DFT results

r2SCAN+rVV10 predicts that an N atom (bonded to 3 Si, and to Ge of the surface) of intact adsorbed trisilylamine on clean Ge(100)-p(2×2) surface with asymmetric dimers (adsorption density 0.78 nm⁻²) (remark: at best metastable, as a reacted form is lower) has a distance from N to its nearest bonded Si neighbour of 1.79 angstrom, a largest bonded N–Si distance of 1.81 angstrom, a N–Ge bond length to the surface of 2.21 angstrom and a vertical distance above the highest heavy atom of the adsorbate-free surface of 1.5 angstrom.